First-principles data

HSE06 run on In3Au5 (#63), Sn_In defect (7-fold site), 1 in 12 finished: substitution energy = 0.29 eV
r2SCAN+rVV10 run on Ge8S3Se5 (#6), As_S defect (site 2 of 3), 1 in 6 finished: substitution energy = 1.60 eV
HSE06 run on K2HTiF7 (#11), vanadium replacing titanium, 1 in 4 finished: substitution energy = 2.33 eV
AM05 run on PtTe2 (P-3m1), Ge substituting for Te, 1 in 18 (remark: doubtful: it includes the strain energy of another functional's geometry) finished: substitution energy = 0.22 eV
HSE06 run on YZrSb (I4/mmm), Bi substituting for Sb, 1 in 10 (remark: doubtful: it includes the strain energy of another functional's geometry) finished: substitution energy = 0.76 eV
TM run on TbCu4In (F-43m), Ag substituting for Cu, 1 in 16 (remark: doubtful: it includes the strain energy of another functional's geometry) finished: substitution energy = 0.33 eV
r2SCAN+D3(BJ) run on TaMoS3Se (Cm), Cl substituting for S (site 1 of 3), 1 in 18 finished: substitution energy = -0.47 eV
HSE06 run on V2Ni3O8 (#64), Pd_Ni defect (site 1 of 2), 1 in 6 (remark: doubtful: it includes the strain energy of another functional's geometry) finished: substitution energy = 3.66 eV